{"compound": "ThCr2Si2-type YIr2Si2", "method": "r2SCAN", "average atomic basin volume of yttrium from Bader analysis [Å³]": 14.3, "average atomic basin volume of iridium from Bader analysis [Å³]": 21.7, "average atomic basin volume of silicon from Bader analysis [Å³]": 12.1}
{"compound": "thulium formate", "space_group": "R3m, no. 160", "method": "r2SCAN", "average atomic basin volume of thulium from Bader analysis [Å³]": 12.2, "average atomic basin volume of hydrogen from Bader analysis [Å³]": 4.0, "average atomic basin volume of carbon from Bader analysis [Å³]": 5.6, "average atomic basin volume of oxygen from Bader analysis [Å³]": 12.9}
{"compound": "Zr4Zn2In", "space_group": "Cc, no. 9", "method": "r2SCAN", "average atomic basin volume of zirconium from Bader analysis [Å³]": 18.3, "average atomic basin volume of zinc from Bader analysis [Å³]": 21.5, "average atomic basin volume of indium from Bader analysis [Å³]": 28.0}
{"compound": "SrGdFe4C4", "space_group": "P4/mmm, no. 123", "method": "r2SCAN", "average atomic basin volume of strontium from Bader analysis [Å³]": 17.6, "average atomic basin volume of gadolinium from Bader analysis [Å³]": 16.2, "average atomic basin volume of iron from Bader analysis [Å³]": 9.5, "average atomic basin volume of carbon from Bader analysis [Å³]": 12.3}
{"compound": "CaRh6Si3As", "space_group": "P-6m2", "method": "r2SCAN", "average atomic basin volume of calcium from Bader analysis [Å³]": 12.3, "average atomic basin volume of rhodium from Bader analysis [Å³]": 16.8, "average atomic basin volume of silicon from Bader analysis [Å³]": 11.9, "average atomic basin volume of arsenic from Bader analysis [Å³]": 12.6}
{"compound": "Pd5P", "space_group": "C2/m, no. 12", "method": "r2SCAN", "average atomic basin volume of palladium from Bader analysis [Å³]": 15.6, "average atomic basin volume of phosphorus from Bader analysis [Å³]": 11.5}
{"compound": "SmRe4Si2", "space_group": "P42/mnm, no. 136", "method": "r2SCAN", "average atomic basin volume of samarium from Bader analysis [Å³]": 16.2, "average atomic basin volume of rhenium from Bader analysis [Å³]": 17.6, "average atomic basin volume of silicon from Bader analysis [Å³]": 13.3}
{"compound": "Rb3Y3PuS8", "space_group": "R-3m", "method": "r2SCAN+rVV10", "average atomic basin volume of rubidium from Bader analysis [Å³]": 27.9, "average atomic basin volume of yttrium from Bader analysis [Å³]": 14.6, "average atomic basin volume of plutonium from Bader analysis [Å³]": 18.8, "average atomic basin volume of sulfur from Bader analysis [Å³]": 33.6}
{"compound": "BiSbO3", "space_group": "Pnnm, no. 58", "method": "r2SCAN+rVV10", "average atomic basin volume of bismuth from Bader analysis [Å³]": 21.6, "average atomic basin volume of antimony from Bader analysis [Å³]": 20.8, "average atomic basin volume of oxygen from Bader analysis [Å³]": 15.0}
{"compound": "Cs2RbAg3P2", "space_group": "R-3m, no. 166", "method": "r2SCAN+rVV10", "average atomic basin volume of cesium from Bader analysis [Å³]": 35.6, "average atomic basin volume of rubidium from Bader analysis [Å³]": 30.6, "average atomic basin volume of silver from Bader analysis [Å³]": 25.3, "average atomic basin volume of phosphorus from Bader analysis [Å³]": 31.9}
{"compound": "InGaUCl6", "space_group": "P-31c, no. 163", "method": "r2SCAN+U", "average atomic basin volume of indium from Bader analysis [Å³]": 33.2, "average atomic basin volume of gallium from Bader analysis [Å³]": 24.5, "average atomic basin volume of uranium from Bader analysis [Å³]": 19.2, "average atomic basin volume of chlorine from Bader analysis [Å³]": 35.8}
{"compound": "Sc3Ni8Au", "space_group": "R3m, no. 160", "method": "r2SCAN", "average atomic basin volume of scandium from Bader analysis [Å³]": 10.3, "average atomic basin volume of nickel from Bader analysis [Å³]": 13.4, "average atomic basin volume of gold from Bader analysis [Å³]": 19.9}
{"compound": "Sr4Ca3Sn3N2", "space_group": "Cmmm, no. 65", "method": "r2SCAN", "average atomic basin volume of strontium from Bader analysis [Å³]": 20.5, "average atomic basin volume of calcium from Bader analysis [Å³]": 15.7, "average atomic basin volume of tin from Bader analysis [Å³]": 51.2, "average atomic basin volume of nitrogen from Bader analysis [Å³]": 21.5}
{"compound": "PtCu2Sn8", "space_group": "C2/m, no. 12", "method": "r2SCAN", "average atomic basin volume of platinum from Bader analysis [Å³]": 23.1, "average atomic basin volume of copper from Bader analysis [Å³]": 15.7, "average atomic basin volume of tin from Bader analysis [Å³]": 26.6}
{"compound": "Y2Pd4GaAl3", "space_group": "P-4m2, no. 115", "method": "r2SCAN", "average atomic basin volume of yttrium from Bader analysis [Å³]": 16.1, "average atomic basin volume of palladium from Bader analysis [Å³]": 27.0, "average atomic basin volume of gallium from Bader analysis [Å³]": 16.3, "average atomic basin volume of aluminum from Bader analysis [Å³]": 9.0}
{"compound": "YCrSi2", "space_group": "Cmcm, no. 63", "method": "r2SCAN", "average atomic basin volume of yttrium from Bader analysis [Å³]": 15.4, "average atomic basin volume of chromium from Bader analysis [Å³]": 13.6, "average atomic basin volume of silicon from Bader analysis [Å³]": 20.9}
{"compound": "K5NbO5", "space_group": "C2/c, no. 15", "method": "r2SCAN", "average atomic basin volume of potassium from Bader analysis [Å³]": 19.8, "average atomic basin volume of niobium from Bader analysis [Å³]": 10.8, "average atomic basin volume of oxygen from Bader analysis [Å³]": 18.2}
{"compound": "Sr2HfIrO6", "space_group": "Fm-3m", "method": "r2SCAN", "average atomic basin volume of strontium from Bader analysis [Å³]": 16.5, "average atomic basin volume of hafnium from Bader analysis [Å³]": 9.5, "average atomic basin volume of iridium from Bader analysis [Å³]": 11.5, "average atomic basin volume of oxygen from Bader analysis [Å³]": 12.7}
{"compound": "CaY5Ru4", "space_group": "P4/mmm, no. 123", "method": "r2SCAN", "average atomic basin volume of calcium from Bader analysis [Å³]": 21.9, "average atomic basin volume of yttrium from Bader analysis [Å³]": 18.1, "average atomic basin volume of ruthenium from Bader analysis [Å³]": 27.4}
{"compound": "Y5RhIr4", "space_group": "P4/mmm, no. 123", "method": "r2SCAN", "average atomic basin volume of yttrium from Bader analysis [Å³]": 13.8, "average atomic basin volume of rhodium from Bader analysis [Å³]": 24.8, "average atomic basin volume of iridium from Bader analysis [Å³]": 26.4}
{"compound": "NiCu3", "space_group": "Pnma, no. 62", "method": "r2SCAN", "average atomic basin volume of nickel from Bader analysis [Å³]": 11.3, "average atomic basin volume of copper from Bader analysis [Å³]": 11.1}
{"compound": "AgAlCr4Te8", "space_group": "F-43m, no. 216", "method": "r2SCAN+rVV10", "average atomic basin volume of silver from Bader analysis [Å³]": 24.4, "average atomic basin volume of aluminum from Bader analysis [Å³]": 9.3, "average atomic basin volume of chromium from Bader analysis [Å³]": 12.4, "average atomic basin volume of tellurium from Bader analysis [Å³]": 36.5}
{"compound": "Cs3Cd2Cl4F3", "space_group": "Imm2", "method": "r2SCAN+rVV10", "average atomic basin volume of cesium from Bader analysis [Å³]": 35.7, "average atomic basin volume of cadmium from Bader analysis [Å³]": 15.1, "average atomic basin volume of chlorine from Bader analysis [Å³]": 30.5, "average atomic basin volume of fluorine from Bader analysis [Å³]": 16.9}
{"compound": "LaCm3O4Br4", "space_group": "Amm2, no. 38", "method": "r2SCAN+rVV10", "average atomic basin volume of lanthanum from Bader analysis [Å³]": 19.0, "mean atomic basin volume of curium from Bader analysis [Å³]": 18.1, "average atomic basin volume of oxygen from Bader analysis [Å³]": 12.1, "average atomic basin volume of bromine from Bader analysis [Å³]": 31.0}
{"compound": "InGaZrBr6", "space_group": "P-31c", "method": "r2SCAN+rVV10", "average atomic basin volume of indium from Bader analysis [Å³]": 30.9, "average atomic basin volume of gallium from Bader analysis [Å³]": 22.7, "average atomic basin volume of zirconium from Bader analysis [Å³]": 13.0, "average atomic basin volume of bromine from Bader analysis [Å³]": 39.1}
{"compound": "MgFe2Pd8", "space_group": "C2/m, no. 12", "method": "r2SCAN", "average atomic basin volume of magnesium from Bader analysis [Å³]": 5.4, "average atomic basin volume of iron from Bader analysis [Å³]": 10.7, "average atomic basin volume of palladium from Bader analysis [Å³]": 16.9}
{"compound": "HfCu6Si2", "space_group": "P4/mmm, no. 123", "method": "r2SCAN", "average atomic basin volume of hafnium from Bader analysis [Å³]": 13.9, "average atomic basin volume of copper from Bader analysis [Å³]": 12.0, "average atomic basin volume of silicon from Bader analysis [Å³]": 15.1}
{"compound": "Rb2Al2Sb2O7", "space_group": "P-3m1, no. 164", "method": "r2SCAN", "average atomic basin volume of rubidium from Bader analysis [Å³]": 25.1, "average atomic basin volume of aluminum from Bader analysis [Å³]": 3.6, "average atomic basin volume of antimony from Bader analysis [Å³]": 25.6, "average atomic basin volume of oxygen from Bader analysis [Å³]": 18.0}
{"compound": "Pt3In", "space_group": "P63/mmc", "method": "r2SCAN", "average atomic basin volume of platinum from Bader analysis [Å³]": 17.4, "average atomic basin volume of indium from Bader analysis [Å³]": 13.0}
{"compound": "La4Pt5Au2", "space_group": "P2/m, no. 10", "method": "r2SCAN", "average atomic basin volume of lanthanum from Bader analysis [Å³]": 20.7, "average atomic basin volume of platinum from Bader analysis [Å³]": 24.8, "average atomic basin volume of gold from Bader analysis [Å³]": 25.3}
{"compound": "Ba3Au2Sb2", "space_group": "C2/m, no. 12", "method": "r2SCAN+rVV10", "average atomic basin volume of barium from Bader analysis [Å³]": 29.0, "average atomic basin volume of gold from Bader analysis [Å³]": 30.9, "average atomic basin volume of antimony from Bader analysis [Å³]": 44.3}
{"compound": "NdCuSi", "space_group": "P63/mmc, no. 194", "method": "r2SCAN", "average atomic basin volume of neodymium from Bader analysis [Å³]": 20.0, "average atomic basin volume of copper from Bader analysis [Å³]": 17.4, "average atomic basin volume of silicon from Bader analysis [Å³]": 23.5}